DFT results

With PBE0-D3(BJ) on r2SCAN+rVV10 geometries, we obtain for the reaction Ge-Se + CH3OH → Ge-OCH3 + H-Se of one molecule with one Ge-Se bond in amorphous phase of GeSe (one scissile bond of 2.36 Å selected for a low-lying transition state, with 4 Se around the target Ge and 2 Ge around the leaving Se, whose other bond is at 97° to it) (remark: barely checked against measurements; a learned potential made the glass; probably about 0.2 eV too low, to judge by coupled cluster on molecules; a higher saddle may lie on the way) a transition-state energy (relative to the free gas and the empty glass) of 0.54 eV and an activation barrier (from the molecule's lowest state beside the bond) of 1.32 eV.

With r2SCAN+rVV10, we obtain for the etch step NF3(g) → 2 F (each on 3 Ta) + NF (on 3 Ta) (NF3 breaking its N-F bond) on θ-TaN(0001) with Ta termination, bare (0.89 nm² surface cell) (remark: not checked against measurements; its electronic state is in doubt; the surface is metastable, as it has a lower form) a transition-state energy (relative to the separated reactants) of -0.52 eV.